Simulation summary

Q: What does r²SCAN give for Y4Ge (No. 141)?
A: The calculated band gap is 0.00 eV.